Ag₂MnSnS₄ (I-4), Ga at the Sn position, 1 of 4 replaced by PBEsol -> theoretical widest DOS gap near the Fermi level EF 0.402 eV, theoretical highest occupied to lowest unoccupied eigenvalue gap 0.000 eV; vs measured: undoped Ag2MnSnS4 (monoclinic): band gap = 2.0 eV
La2MnAuN (P4/mmm), neutral La vacancy, 30-atom cell, from the pure elements by r2SCAN -> E_f 2.8 eV
CuMoO₄-III(001) slab, 5.8 Å thin film by PET-OMat-S (machine-learned potential) (remark: not the ground state) -> surface energy 0.2 J m⁻²
Heusler TiCu₂Al, Ge at the Ti position, 1 of 8 replaced by SG4 -> ΔE_sub 1.3 eV
Y₄ScSe₄ (I4/m) by SevenNet-l3i5 (machine-learned potential) (remark: without LO-TO splitting) -> highest optical phonon frequency at Γ 216 cm-1
Zr₅Al₃N (P6₃/mcm), C at the N position, 1 of 4 replaced by r2SCAN -> unit-cell parameter a 8.244 angstrom, lattice parameter c 5.646 angstrom, average bond length at the dopant site (6 nearest neighbors) 2.328 angstrom, volume change per atom 0.490 %
Heusler FeCo2Ge (Fm-3m) by rev-vdW-DF2 (remark: doubtful) -> spin polarisation of the electronic states near the Fermi level -67.08 %
ordered CdS₀.₅Se₀.₅ (Pmm2), neutral vacant Se site (site 1 of 3), 32 atoms per supercell by DD-r2SCANH -> theoretical widest DOS gap near the Fermi level EF 2.428 eV, theoretical highest occupied to lowest unoccupied eigenvalue gap 2.428 eV
K₃Ir₂O₆ (R-3) by r2SCAN0 -> theoretical widest DOS gap near the Fermi level EF 0.827 eV, theoretical highest occupied to lowest unoccupied eigenvalue gap 0.747 eV
Lu₂Ge₂O₇ (C2/m), neutral vacant Ge site, 33 atoms per supercell by PBEsol -> theoretical widest DOS gap near the Fermi level EF 2.612 eV, theoretical highest occupied to lowest unoccupied eigenvalue gap 0.042 eV
WRhNi₆(100) slab (I4/mmm), 5.5 Å thin film by r2SCAN (remark: doubtful: it includes the strain energy of another functional's geometry) -> surface energy 2.7 J m⁻²
Pd₃Ag₂Sn (P2/m), Pt at the Pd position (next to 6 Ag, 4 Pd and 2 Sn), 1 of 12 replaced by r2SCAN -> ΔE_sub 0.2 eV
AlNbO₄ (P2/c) by HSE06 -> theoretical widest DOS gap near the Fermi level EF 4.752 eV, theoretical highest occupied to lowest unoccupied eigenvalue gap 4.752 eV
Mo₂VReTe₈ (Imm2) by r2SCAN+rVV10 -> atomic volume 26 Å³ per atom
Ti₂VMo₂(0001) slab (R-3m), 4.5 Å thin film by GAM (remark: doubtful: it includes the strain energy of another functional's geometry) -> surface energy 2.9 J m⁻²
SnMoSe₃Te (P3m1), Sb at the Te position, 1 of 4 replaced by r2SCAN+rVV10 -> average DOS within approximately ±0.4 eV of the Fermi level 0.268 states/eV per atom